DFT results

An In atom (in CH3In; bonded to C, and to Cl and Si of the surface) of reacted InMe3 (split into CH3ClIn (with Cl from the slab, on Si) and C2H6 (with no bond to the surface)) on Cl-terminated Si0.5Ge0.5(100)-(2×1) (one Cl per dimer atom) (coverage 0.82 per nm²) was studied in r2SCAN+rVV10 (remark: one random arrangement of the alloy; other products may be lower), where its d(In–C) equals 2.14 angstrom, its distance from adsorbate In to the bonded surface Cl atom equals 2.37 angstrom, its distance from adsorbate In to the bonded surface Si atom equals 2.62 angstrom and its height above the topmost non-hydrogen atom of the adsorbate-free surface equals 0.7 angstrom.